Simulation summary

| Formula | System | Functional | Remark | Intrinsic coercive field from the path's steepest slope (forward) [MV/cm] | Intrinsic coercive field from the path's steepest slope (backward) [MV/cm] |
|---|---|---|---|---|---|
| wurtzite ZnO alloyed with Cd at 25% of the cation sites | (0001) film, -2% biaxial strain, Zn36Cd12O48 SQS cell, homogeneous polarization switching via the h-BN-like structure | r²SCAN+rVV10 | this method missed its lab check; real films switch at far lower fields | 61.0 | 61.0 |
| Zn and W co-doped wurtzite GaN (12.5% and 4.17% of cation sites, respectively) | stress-free, single Ga40Zn6W2N48 special quasirandom structure, collective polarization reversal through the hexagonal-BN-like intermediate | r²SCAN+rVV10 | this method missed its lab check; real films switch at far lower fields | 31.0 | 31.5 |
| polar orthorhombic (Pca21) HfO2 with Gd on 6.25% of the cation sites and compensating vacancies on 1.56% of the O sites | (111) film at +3% biaxial strain, one quasi-random Hf30Gd2O63 cell, uniform polarization reversal through the tetragonal structure | r²SCAN+rVV10 | this method missed its lab check; the tetragonal structure is no minimum here, so the path may pass by others; real films switch at far lower fields | 15.4 | 4.7 |
| polar orthorhombic (Pca21) Hf0.5Zr0.5O2 with N on 3.12% of the anion sites and compensating vacancies on 1.56% of the O sites | (111) film at -2% biaxial strain, one quasi-random Hf16Zr16O61N2 cell, uniform polarization reversal with the polar and spacer layers swapping roles | DFT-r2SCAN | the same calculation in r2SCAN+rVV10 missed its lab check; real films switch at far lower fields | 8.7 | 5.7 |